Compound  Space group  Case  Functional  Electron affinity χ [eV]
monoclinic ordered Hf<sub>0.4</sub>Zr<sub>0.6</sub>S<sub>1.4</sub>Se<sub>0.6</sub>  Cm, #8  two-dimensional crystal, 1 layer  r2SCAN+D3(BJ)  5.14